Calculated properties

Crystal & Space group & System & Functional & Remark & Result \\
\hline
Cu$_{3}$Sr & C2/m, monoclinic & neutral vacant Cu site (site 4 of 4), supercell size: 36 atoms, chemical potential limit: Sr-rich & hybrid DFT (HSE06) & doubtful: it includes the strain energy of another functional's geometry & formation enthalpy 0.79 eV \\
SrAg5In & I-4m2 & (100) surface, 10.8 Å film & DFT (r2SCAN) & - & surface energy 0.84 J/m² \\
Ti2V2GaS8 & Imm2 & (110) surface, 9.7 Å film & DFT (r2SCAN) & - & mean density of states in a window of roughly ±0.2 eV centred on E$_{F}$ 0.144 states/eV per atom; spin polarization near the Fermi level 76.12 %; maximum local spin moment 1.974 μ_B \\
LaScO2Se & Cmcm & - & DFT (PBEsol) & - & ΔE$_{f}$ -3.06 eV/atom \\
NbZr$_{2}$Hf$_{2}$N$_{5}$(110) & I4mm, tetragonal & thickness t = 4.5 Å & DFT (r2SCAN) & - & surface energy 1.56 J/m² \\
Mn$_{3}$Sb$_{2}$(10$\bar{1}$1) & R$\bar{3}$m, rhombohedral & thickness t = 4.5 Å & DFT (r2SCAN) & doubtful & work function Φ 4.39 eV \\
PdBaO$_{3}$ & C2/m, monoclinic & - & DFT (PBEsol) & - & average volume per atom 14.6 A^3/atom \\
Al$_{4}$AgNi$_{2}$Co & P4/mmm, tetragonal & neutral antisite Ni on the Ag sublattice, supercell size: 32 atoms & BEEF-vdW & doubtful & total magnetization of the cell 3.216 μ_B \\
Sc$_{2}$PBi(11$\bar{2}$0) & P6$_{3}$/mmc, hexagonal & thickness t = 9.4 Å & DFT (PBEsol) & - & mean density of states in a window of roughly ±0.2 eV centred on E$_{F}$ 0.703 states/eV per atom \\
Ta3WMo4Ru4Pt4 & Immm & - & SevenNet-0 (machine-learned potential) & - & average volume per atom 15.7 A^3/atom \\
Ba3Cu2O5 & Immm & - & HSE12s+SOC & - & theoretical E$_{gap}$ 0.00 eV \\
Ga4NP3 & P3m1 & (11-20) surface, 7.4 Å film & DFT (r2SCAN) & - & average nearest-neighbor distance 2.154 Å; vertical distance between the film's topmost and bottommost nuclei 6.292 Å; shortest nearest-neighbor distance 1.845 Å \\